Simulation summary

Task: estimate the r2SCAN+rVV10 result for In3GaBi (P21/m).
Answer: density of states at the Fermi level 0.34 per eV per atom